Calculated properties

the gas-phase reaction AlBr3(PH3) → AlBr3 + PH3 by PBE0-D3(BJ) → d(Al-P) to the leaving ligand in the reactant 2.465 Å, total WMBO to the leaving ligand 0.54, relaxed force constant of the bond that breaks 80 N/m, atoms-in-molecules (AIM) charge on the leaving ligand in the reactant 0.04 e, D$_e$ to unrelaxed fragments 122 kJ/mol